H-transfer step from adsorbed NH3 to the W(110) surface, NH3* → NH2* + H* by RPBE//rev-vdW-DF2 => activation energy from the adsorbed reactant 1.00 eV, energy of the activated complex relative to the reactant in the gas phase 0.24 eV
amorphous In-Zn-O with In:Zn = 2:1, In atom (bonded to 5 O at 2.04 to 2.23 Å), defect-free, quenched sample 1 by r2SCAN (remark: such values missed their lab check, which had only other elements; a learned potential made the glass; the sign means little, as η is near 1) => quadrupole coupling constant C_Q of ¹¹⁵In -253 MHz, EFG tensor asymmetry 0.95
amorphous In-Ga oxide (In:Ga = 1:2), In atom (bonded to 6 O at 2.07 to 2.23 Å), defect-free, quenched sample 2 by LAK on r2SCAN geometries (remark: such values missed their lab check, which had only other elements; a learned potential made the glass) => quadrupole coupling constant C_Q of ¹¹⁵In 138 MHz
amorphous SiO2 with 4.1 Si-CH3 per nm², reaction RuO4 → RuO4* (with its Ru=O added across a bond of the surface's Si, which opens), 1.45 nm² cell by HSE06-D3(BJ)//r2SCAN+rVV10 (remark: not checked against measurements; its electronic state is in doubt; may include the release of crowding strain; one patch of a glass that a learned potential made; the slab may have a lower form) => ΔE_rxn (separated reactants → adsorbed products) 0.54 eV
RuAl (Pm-3m), Re on Al's site by PBEsol (remark: not checked against measurements) => E_f − E_f,min for Re sites, Ru-rich limit bounded by zero native defect formation energy 0.00 eV, E_f − E_f,min for Re sites, Al-rich limit bounded by zero native defect formation energy 0.00 eV, formation energy relative to the most stable Re site, at the midpoint of the chemical potential range 0.00 eV
amorphous Al2O3 with 7.2 OH per nm², H2O adsorbed on a full inhibitor layer of butylphosphonic acid (bound by BuPO3H2 + OH* → PC4H10O3* + H2O; 5.4 per nm²), 1.11 nm² cell by r2SCAN+rVV10 (remark: one patch of a glass that a learned potential made; the reference surface relaxed to a lower form; the slab has a lower form) => change in the cell's dipole moment on adsorption (positive if its positive end points outward) -0.09 e Å, zero-point vibrational energy correction to E_ads 0.10 eV, entropy change on adsorption (harmonic approximation, 250 °C, 1 bar) -139 J/(mol K)
amorphous InGaZnO4 of low density (5.53 g/cm³), In atom (neighbours O at 2.05, 2.15, 2.17 and 2.21 Å; H at 1.81 Å; nearest metal Zn at 3.20 Å; 1.81 Å from the defect) at an O vacancy holding one H (charge +1; as H on metal; the missing O was bonded to 2 In and 1 Zn; nearest metals In at 1.9 Å, In at 2.0 Å, In at 3.2 Å, Zn at 3.4 Å and In at 3.4 Å) by LAK ΔSCF on r2SCAN geometries (remark: not checked against measurements; a learned potential made the glass; includes a lasting rearrangement of the glass; without the cell's charged background, about 0.2 eV higher per unit of positive charge) => In 3d XPS binding energy shift vs. the mean over In atoms in the defect-free film -0.12 eV
C-type Sc2O3, substitutional B impurity at the O site, in the growth that favours it most, with chemical potentials relative to the elements of -1.35 eV for B and -6.43 eV for O by r2SCAN with HSE06 band edges (remark: not checked against measurements) => formation energy (charge +3, Fermi level at VBM) -7.61 eV, formation energy (charge +2, Fermi level at VBM) -3.90 eV, formation energy (charge 0, Fermi level at VBM) 4.21 eV, formation energy (charge -1, Fermi level at VBM) 8.37 eV, formation energy (charge -2, Fermi level at VBM) 13.74 eV, formation energy (charge -3, Fermi level at VBM) 18.59 eV
wurtzite AlN with Si on 6.25% of the cation sites and compensating vacancies on 2.08% of the cation sites, (0001) film at +3% biaxial strain, one quasi-random Al44Si3N48 cell by PBEsol (remark: the same calculation in r2SCAN+rVV10 missed its lab check) => in-plane optical dielectric constant (perpendicular to c) 4.66, electronic contribution-only relative permittivity ε∞,33, 3 ∥ c 4.83
the gas-phase dissociation Y(OH) → Y + OH by CCSD(T)//ωB97X-D3(BJ) (remark: not checked against measurements; an atom's spin-orbit lowering may be too small) => dissociation energy at 0 K 5.74 eV
the reaction IrH(CO)4* + O* → IrH(CO)3* + CO2* on Ir(111) by harmonic transition-state theory on rev-vdW-DF2 (remark: this method missed its lab check on barriers; only an estimate, as no saddle converged; a reactant or product has no intact minimum) => log10 of the site-normalized backward rate constant in s⁻¹ at unit coverages, 300 °C 6.5
the 180° domain wall on (100) in polar orthorhombic (Pca21) ZrO2, with the tetragonal pattern reversed and the polar layers in register, strained across the polar axis by -1.5% along a and 0% along b by r2SCAN+rVV10 => mean bond length dav of Zr away from the domain wall 2.153 angstrom, Zr mean bond length (domain wall) 2.164 angstrom, average Zr bond length at the saddle point of domain-wall motion 2.155 angstrom
hydroxylated m-HfO2(-111) with terminal and bridging OH coverages of 2.3 and 2.3 nm⁻², C atom (bonded to H, 2 C and Zr; one of 5 alike) of intact adsorbed ZrCp(NMe2)3, coverage 0.76 per nm² by HSE06 ΔSCF on r2SCAN+rVV10 geometries (remark: its lab check passed, but had no case like this) => C 1s XPS binding energy referred to the vacuum level of the surface before adsorption and calibrated to a single measured peak 290.13 eV
SiGe (F-43m) with N on 6.25% of the Ge sites (1.5×10²¹ cm⁻³), ordered alloy, periodic array of neutral dopants, at the undoped r2SCAN lattice, site symmetry 3m, no spin-orbit coupling by HSE06 on r2SCAN geometries (remark: not checked against measurements; another form is close in energy, and other methods may prefer it) => doping-induced shift of the lowest level of the split valence band edge (minority spin) -0.146 eV, minority-spin spectral weight of the lowest level of the split valence band edge 55 %, change in energy with doping of the next-to-lowest level split from the top of the valence band, for minority spin -0.041 eV, spectral weight of the second-lowest VBM-derived level (minority spin) 24 %
AlN(0001) with three NH2 and one NH3 per four surface Al atoms, reaction N-H* + HfCp2Me2 → N-Hf(C5H5)2Me* + CH4 (HfCp2Me2 = bis(cyclopentadienyl)dimethylhafnium), 1.00 nm² cell by HSE06-D3(BJ)//r2SCAN+rVV10 (remark: not checked against measurements; the polar slab has an unscreened field) => ΔE_rxn (separated reactants → adsorbed products) -0.53 eV, reaction energy between isolated reactants and isolated products -0.29 eV, reaction energy including product desorption, relative to the separated reactants, with the surface annealed -0.62 eV, energy required to desorb the gaseous product 0.24 eV
gas-phase dissociation Se(NH2)(NEtMe)⁺ → Se(NH2) + NEtMe⁺ (rearranged) by ωB97M-V//ωB97X-D3(BJ) (remark: not checked against measurements; the ion is at best metastable) => dissociation energy D_0 -0.23 eV
gas-phase dissociative electron attachment e⁻ + AlH(OEt) → Al(OEt) + H⁻ by CCSD(T)//ωB97X-D3(BJ) (remark: not checked against measurements) => 0 K thermochemical limit for the reaction 0.70 eV
cubic BAs, substitutional Y impurity at the B site, neutral, Y relaxed off the site, like an interstitial beside a vacancy by r2SCAN => on-site IFC of Y (softest axis) 7.3 eV/Å², intermediate principal value of the onsite force-constant tensor Φii of the yttrium atom 23.8 eV/Å², on-site IFC of Y (stiffest axis) 23.8 eV/Å²
amorphous multicomponent oxide with In, Ga and Zn cations in a mole ratio of 5:1:3, In atom (with a share of the trapped electrons; neighbours O at 2.06, 2.17, 2.30 and 2.39 Å; nearest metal In at 2.92 Å; 1.68 Å from the defect) at an O vacancy (charge 0; the missing O was bonded to 3 In and 1 Zn; nearest metals In at 1.7 Å, In at 1.8 Å, In at 2.7 Å, Zn at 2.7 Å and In at 3.6 Å) by HSE06 on r2SCAN geometries (remark: such values missed their lab check, which had only other elements; a learned potential made the glass; the sign means little, as η is near 1) => quadrupole coupling constant C_Q of ¹¹⁵In 256 MHz, EFG tensor asymmetry 0.97
the gas-phase reaction SnCl3(StBu) → SnCl3(SH) + Me2C=CH2 by ωB97M-V//PBE0-D3(BJ) (remark: not checked against measurements) => ΔH‡_298K for a single step 175.0 kJ mol⁻¹, ΔG‡ (298 K, 1 bar), one step 169 kJ mol⁻¹, ΔG‡ (500 K, 1 bar), one step 166 kJ mol⁻¹, ΔG‡ (700 K, 1 bar), one step 163 kJ mol⁻¹
reaction RuCp2* + H* → Ru(Cp)* + CpH* on Ru(0001) by optB88-vdW//rev-vdW-DF2 (remark: this method puts whole depositions too far uphill) => energy of reaction with all species adsorbed separately -1.69 eV
freestanding (0001)-oriented film of wurtzite GaN (P63mc, 2 cation layers thick), 2×2 cell, with 3 × (OH⁻ added on the positive face and H⁺ added on the negative face) per 35 Å² cell by r2SCAN+rVV10 (remark: not checked against measurements) => mean bond length of nitrogen with 4 cation neighbours on the positively polarised face 1.96 angstrom, average net atomic charge (Bader) of nitrogen with 4 cation neighbors at the polarization's positive face -1.60 e, average bond length of OH coordinated to 1 cation on the positively polarized surface 1.84 angstrom, avg. Bader partial charge of OH (bound to 1 cation, positive polar surface) -0.66 e, average M–(μ_2-OH) bond length at the P+ surface 2.00 angstrom, average Bader charge of OH coordinated to 2 cations on the positively polarized surface -0.63 e
Mo(OH)N(a) + H(a) → MoN(a) + H2O(a) step on a β-Mo2N(001) slab with both Mo and N in the terminating layer by harmonic transition-state theory on RPBE//rev-vdW-DF2 (remark: the program warned about an electronic state; the saddle is only one stage's, and another may be higher; DFT didn't follow the whole path) => log10(kf/s⁻¹) at 200 °C, per site at unit coverages -9.8, log10(kf/s⁻¹) at 300 °C, per site at unit coverages -5.6, log10(kf/s⁻¹) at 400 °C, per site at unit coverages -2.8, log10 of the site-normalized backward rate constant in s⁻¹ at unit coverages, 300 °C 9.1
gaseous Mo(allyl)2, name: bis(allyl)molybdenum by r2SCAN-D4//ωB97X-D3(BJ) (remark: a ground state's spin is unsure) => change in electronic energy from triplet to quintet 0.28 eV, ΔE_elec(singlet − triplet) 0.35 eV